| Formula | Space group | Method | Calculated bandgap [eV] |
|---|---|---|---|
| Hf1 Ir2 W2 Zr1 | Imm2, #44 | HSE12s | 0.0 |
| Ca1 Ga2 La1 Pd4 | P-6m2, #187 | OFR2 | 0.0 |